compound, space group, system, theory, result
Ga2Te5, I4/m, (100) surface, the study of adsorption in HSE06+D4 (starting from r2SCAN+rVV10's structures), adsorption energy E_ads of CO calculated using HSE06 with the D4 dispersion correction -0.25 eV
orthorhombic ZrMo2O8, -, (010) surface, the study of adsorption in HSE06+D4 (starting from r2SCAN's structures), adsorption energy E_ads of CO calculated using HSE06 with the D4 dispersion correction -0.56 eV
Zn2SnGeN4, Pmn21, (010) surface, the study of adsorption in HSE06+D4 (starting from r2SCAN's structures), adsorption energy E_ads of CO calculated using HSE06 with the D4 dispersion correction -0.48 eV
Ca5Al2Sb6, Pbam, "(110) surface, slab: large", the study of adsorption in HSE06+D4 (starting from r2SCAN's structures), adsorption energy E_ads of CO calculated using HSE06 with the D4 dispersion correction -1.07 eV
Ag2GaAlO4, P-3m1, (10-10) surface, the study of adsorption in HSE06+D4 (starting from r2SCAN's structures), adsorption energy E_ads of CO calculated using HSE06 with the D4 dispersion correction -0.43 eV; adsorption energy E_ads of H2O calculated using HSE06 with the D4 dispersion correction -0.88 eV; CO adsorption energy minus H2O adsorption energy using HSE06 with Grimme's D4 dispersion correction 0.45 eV
chalcopyrite ZnSnP2, -, (102) surface, the study of adsorption in HSE06+D4 (starting from r2SCAN's structures), adsorption energy E_ads of CO calculated using HSE06 with the D4 dispersion correction -1.10 eV
β-NaFeO2-type MgSiN2, -, (100) surface, the study of adsorption in HSE06+D4 (starting from r2SCAN+rVV10's structures), adsorption energy E_ads of CO calculated using HSE06 with the D4 dispersion correction -0.97 eV
HfW, "Cmmm, No. 65", (010) surface, the study of adsorption in HSE06+D4 (starting from r2SCAN's structures), adsorption energy E_ads of CO calculated using HSE06 with the D4 dispersion correction -3.24 eV
Zn2GeSe4, "I-42m, No. 121", "(001) surface, slab: large", the study of adsorption in HSE06+D4 (starting from r2SCAN's structures), adsorption energy E_ads of CO calculated using HSE06 with the D4 dispersion correction -0.34 eV
AgSb2Te3Cl, "P21/m, No. 11", (210) surface, the study of adsorption in HSE06+D4 (starting from r2SCAN+rVV10's structures), adsorption energy E_ads of CO calculated using HSE06 with the D4 dispersion correction -0.23 eV
Cu2HgGeSeS3, "Cm, No. 8", (010) surface, the study of adsorption in HSE06+D4 (starting from r2SCAN's structures), adsorption energy E_ads of CO calculated using HSE06 with the D4 dispersion correction -0.82 eV
NbIrSi, "Pnma, No. 62", (210) surface, the study of adsorption in HSE06+D4 (starting from r2SCAN's structures), adsorption energy E_ads of CO calculated using HSE06 with the D4 dispersion correction -2.29 eV
beta-Al2TiO5, "Cmcm, No. 63", "(110) surface, slab: large", the study of adsorption in HSE06+D4 (starting from r2SCAN's structures), adsorption energy E_ads of CO calculated using HSE06 with the D4 dispersion correction -0.62 eV
B2 ScRh, -, (110) surface, the study of adsorption in HSE06+D4 (starting from r2SCAN's structures), adsorption energy E_ads of CO calculated using HSE06 with the D4 dispersion correction -2.19 eV
Zr2TiN, "Immm, No. 71", (103) surface, the study of adsorption in HSE06+D4 (starting from r2SCAN's structures), adsorption energy E_ads of CO calculated using HSE06 with the D4 dispersion correction -4.34 eV
Ru2Pt, "I4/mmm, No. 139", (001) surface, the study of adsorption in HSE06+D4 (starting from r2SCAN's structures), adsorption energy E_ads of CO calculated using HSE06 with the D4 dispersion correction -2.59 eV
CaCd2Sb2, "P-3m1, No. 164", (10-11) surface, the study of adsorption in HSE06+D4 (starting from r2SCAN's structures), adsorption energy E_ads of CO calculated using HSE06 with the D4 dispersion correction -0.50 eV
Hf4SiC2, "Cmcm, No. 63", (130) surface, the study of adsorption in HSE06+D4 (starting from r2SCAN's structures), adsorption energy E_ads of CO calculated using HSE06 with the D4 dispersion correction -2.29 eV
AgSn2Te3, "Immm, No. 71", (103) surface, the study of adsorption in HSE06+D4 (starting from r2SCAN+rVV10's structures), adsorption energy E_ads of CO calculated using HSE06 with the D4 dispersion correction -0.17 eV
CaRh3B2, "P6/mmm, No. 191", (10-10) surface, the study of adsorption in HSE06+D4 (starting from r2SCAN's structures), adsorption energy E_ads of CO calculated using HSE06 with the D4 dispersion correction -2.428 eV
Mo3B2, P4/mbm, (201) surface, the study of adsorption in HSE06+D4 (starting from r2SCAN's structures), adsorption energy E_ads of CO calculated using HSE06 with the D4 dispersion correction -2.002 eV
paraelectric SbSI, Pnma, (101) surface, the study of adsorption in HSE06+D4 (starting from r2SCAN+rVV10's structures), adsorption energy E_ads of CO calculated using HSE06 with the D4 dispersion correction -0.21 eV
AlB2-type HfB2, -, (10-11) surface, the study of adsorption in HSE06+D4 (starting from r2SCAN's structures), adsorption energy E_ads of CO calculated using HSE06 with the D4 dispersion correction -1.68 eV
Zr3N2, "R-3c, No. 167", (01-12) surface, the study of adsorption in HSE06+D4 (starting from r2SCAN's structures), adsorption energy E_ads of CO calculated using HSE06 with the D4 dispersion correction -2.36 eV
ilmenite-type ZnTiO3, -, (0001) surface, the study of adsorption in HSE06+D4 (starting from r2SCAN's structures), adsorption energy E_ads of CO calculated using HSE06 with the D4 dispersion correction -0.39 eV; adsorption energy E_ads of H2O calculated using HSE06 with the D4 dispersion correction -0.79 eV; CO adsorption energy minus H2O adsorption energy using HSE06 with Grimme's D4 dispersion correction 0.39 eV
stannite CuZn2InSe4, -, (001) surface, the study of adsorption in HSE06+D4 (starting from r2SCAN's structures), adsorption energy E_ads of CO calculated using HSE06 with the D4 dispersion correction -0.26 eV
MoIrSi, "Pnma, No. 62", (210) surface, the study of adsorption in HSE06+D4 (starting from r2SCAN's structures), adsorption energy E_ads of CO calculated using HSE06 with the D4 dispersion correction -2.31 eV
Pd4PbAs3, "Imm2, No. 44", (101) surface, the study of adsorption in HSE06+D4 (starting from r2SCAN's structures), adsorption energy E_ads of CO calculated using HSE06 with the D4 dispersion correction -0.76 eV
RuMo2Se4, "P-1, No. 2", (100) surface, the study of adsorption in HSE06+D4 (starting from r2SCAN+rVV10's structures), adsorption energy E_ads of CO calculated using HSE06 with the D4 dispersion correction -1.50 eV
Sb4Te2S, "R-3m, No. 166", (10-14) surface, the study of adsorption in HSE06+D4 (starting from r2SCAN+rVV10's structures), adsorption energy E_ads of CO calculated using HSE06 with the D4 dispersion correction -0.15 eV
CuAlTe2, "I-42d, No. 122", (110) surface, the study of adsorption in HSE06+D4 (starting from r2SCAN's structures), adsorption energy E_ads of CO calculated using HSE06 with the D4 dispersion correction -0.64 eV
ScHf6N8, "Fm-3m, No. 225", (100) surface, the study of adsorption in HSE06+D4 (starting from r2SCAN's structures), adsorption energy E_ads of CO calculated using HSE06 with the D4 dispersion correction -1.66 eV